Crystal; Symmetry; Case; Theory; Remark; CBM depth below vacuum [eV]
W2S3Te; Pmc21, No. 26; two-dimensional crystal, 1-layer slab; LDA+SOC; doubtful; 3.7
GaAl3Sb4; R3m; (11-20) surface, 8.7 Å film; HSE06; -; 3.9
In4GaSb5; Imm2, No. 44; (100)-oriented surface, 4.6 Å thick; PBEsol; -; 3.8
MgCdTe2; P3m1; (11-20) surface, 4.6 Å film; PBEsol; -; 3.2